First-principles data

Compound	Space group	Theory	Result
Zr4AgGa	I422	DFT-PBEsol	C33 162.1 GPa; C44 31.59 GPa; isotropic Poisson ratio (VRH) 0.368; polycrystalline longitudinal elastic wave velocity v_l 4.634 km s⁻¹; speed of sound (shear waves, polycrystal) 2.118 km s⁻¹; Debye temperature from elastic constants 261.4 K
AlCu₂Ba	R3̄m	vdW-DF2	electronic density of states near the Fermi level (within about 0.2 eV) 0.577 states/eV per atom; average Fermi velocity 5.475 10⁵ m/s